Computed values

r2SCAN ΔSCF on r2SCAN+rVV10 geometries run on clean a-Al2O3 slab, C atom (bonded to H, N and C; one of 2 alike) of intact adsorbed pyridine, adsorption density 0.90 nm⁻² (remark: one small patch, and a learned potential made the glass; a bond of the surface opens) finished: core-level C 1s binding energy (from the vacuum level of the adsorbate-free surface, calibrated to one measured line) = 292.73 eV